Simulation summary

crystal; system; functional; density of states within about 0.2 eV of the Fermi level [states/eV per atom]
B2 iron monosilicide; under biaxial strain of +2% in the (001) plane; TPSS; 0.336